DFT results

compound & space group & method & remark & average volume per atom [Å3/atom] \\
\hline
SbFeO$_3$ & R3c & PBEsol & not the ground state & 12.5 \\